## a-HfO₂ (6.7 OH/nm²), Hf(NO3)4 adsorbed on a full inhibitor layer of aniline (bound by aniline + OH* → C6H6N* + H2O; 4.2 per nm²), cell footprint 1.19 nm²
transition-state theory on optB88-vdW//r2SCAN+rVV10 results
remark: not checked against measurements; one patch of a glass that a learned potential made; with estimated vibrations
log10 of the molecular desorption rate constant in s⁻¹ at 150 °C: 10.7
log10 of the molecular desorption rate constant in s⁻¹ at 250 °C: 12.1
log10 of the molecular desorption rate constant in s⁻¹ at 350 °C: 12.9